Calculated properties

N3≡Ga• dangling bond near the SiO2/GaN polar-face interfaces, 0.7 Å into the GaN from interface 1, the Ga face, (0001), of GaN against SiO2, total charge 0, reaction: Ga• + H2 → Ga-H + H by HSE (remark: one path at one site in one model; the released atom ends up bonded, not free; more than one step, with one saddle converged; the reactants have a lower arrangement; not checked against measurements) => forward activation energy 0.72 eV
gaseous WOBr4⁻, doublet, anion of: tetrabromooxotungsten by ωB97X-D3(BJ) => charge on the W atom from Hirshfeld population analysis (HPA) 0.43 e, charge on the O atom from Hirshfeld population analysis (HPA) -0.30 e, Hirshfeld charge on each Br atom -0.28 e, spin population (Hirshfeld) of the tungsten atom 0.82, spin population (Hirshfeld) of the oxygen atom -0.03, Hirshfeld spin population on each Br atom 0.05
hydrolytic cleavage of the silicon–carbon bond in Si(OH)3-CH2SiH3 (a molecular model for SiC or SiCO) by H3O⁺ in aqueous acid, 2 extra explicit H2O, [etchant] = 1 M, dissociative mechanism by ωB97M-V/SMD//B3LYP-D4 (remark: this method missed its lab check; probably too high, as the hydronium must stay beside the bond) => Gibbs free energy of the reactant complex relative to the separated reactants at 25 °C 26.9 kJ/mol, Gibbs free energy of the first transition state (H transfer) relative to the separated reactants at 25 °C 150.6 kJ/mol, free energy of INT1 (bond still intact) relative to isolated reactants at 25 °C 122.6 kJ/mol, free-energy change at 25 °C from the separated reactants to the second intermediate (in which the bond is broken and the site left vacant) 103.0 kJ/mol, TS3 free energy referenced to the free reactants (Si-O bond making, 25 °C) 118.4 kJ/mol, relative Gibbs energy of the post-reaction complex (25 °C, separated reactants as zero) -49.7 kJ/mol
Ge_Sn in free-standing monolayer SnO by r2SCAN+rVV10 (remark: an unsure charge correction; such values missed their lab check) => charge-state transition level (-1/-2) referenced to the VBM 3.75 eV, charge-state transition level (-1/-2) under the CBM -0.33 eV, absolute (-1/-2) transition level (vacuum level = 0) -2.10 eV, charge-state transition level (+2/0) referenced to the VBM 0.14 eV, charge-state transition level (+2/0) under the CBM 3.27 eV, absolute (+2/0) transition level (vacuum level = 0) -5.71 eV
zinc-blende Si0.5Ge0.5, F interstitial (F_i), an ordered alloy, charge 0, spin 1/2, about Cs symmetry, nucleus: F with 1 Si at 1.64 Å, part of the defect, 2.2 Å from the atom with the most spin by HSE (remark: this charge is never the stable one; in a test radical the isotropic part was over 25% off the all-electron value) => ¹⁹F principal hyperfine coupling constant (smallest in magnitude) 441 MHz, intermediate-magnitude principal value of the ¹⁹F hyperfine tensor 441 MHz, ¹⁹F principal hyperfine coupling constant (largest in magnitude) 490 MHz, A_FC^core(¹⁹F) -2.19 MHz
Ga2O3 with an amorphous structure, O atom (neighbours Ga at 1.84 Å (which has 4 O), Ga at 1.95 Å (5 O), Ga at 1.99 Å (6 O)), quenched, defect-free, sample ID 1, 1 eV broadening applied, energy calibrant: measured ZnO peak by r2SCAN with half a core hole (remark: not checked against measurements; a learned potential made the glass) => absolute height of the 1st of 2 peaks in the oxygen K-edge absorption spectrum 0.97 Mb, O K-edge XAS intensity at the top of peak 2 of 2 (as a cross section) 1.28 Mb
nitrogen-containing GeO2 on the (001) surface of germanium, N atom (bonded to 1 H at 1.01 Å and 2 Ge at 1.79 to 1.80 Å; 2.4 Å into the amorphous GeO2 from the interface) in a stack by HSE (remark: one small model of the interface) => ground-state intrinsic atomic orbital (IAO) charge on the nitrogen atom -0.98 e
AlN in P63mc, cleavage through a sheet of interstitial H in the (10-10) plane, wurtzite structure, 6.47 H per nm² or 1 per primitive cell of the plane, neutral cell, cut between atomic planes 1.79 Å apart, with Al and N outermost on both sides by r2SCAN+rVV10 on r2SCAN geometries (remark: not checked against measurements; may depend on the slab's thickness) => relaxed ΔW_sep per H atom (bulk-to-surface E_seg, negative if embrittling) -3.07 eV, relative change in relaxed work of separation with respect to the pure crystal -60.8 %, Griffith work of fracture after relaxation (both fracture surfaces together) 2.06 J/m^2